Simulation summary

## tetragonal Fr2KGa9 (space group I-4m2)
r2SCAN meta-GGA results
V/N: 25.9 A^3/atom

## tetragonal CaCoSi (space group P4/nmm)
r2SCAN+rVV10 results
absolute value of the nuclear quadrupole coupling constant of cobalt: 32.4 MHz
frequency of the uppermost Co NQR line: 6.95 MHz
zz component of the Si electric-field-gradient tensor in its principal axis system: 1.90 ×10²¹ V/m²
(V_xx − V_yy)/V_zz at the Si site: 0.00

## monoclinic Au8InSi2 (space group C2/m)
r2SCAN meta-GGA results
Au 5d PDOS at E_F (states/eV/Au atom): 0.094
In 5s PDOS at E_F (states/eV/In atom): 0.10
In 5p PDOS at E_F (states/eV/In atom): 0.38
Si 3p PDOS at E_F (states/eV/Si atom): 0.42

## orthorhombic KCuPaS3 (space group Cmcm)
HSE06 hybrid DFT results
theoretical minimum direct band gap: 2.11 eV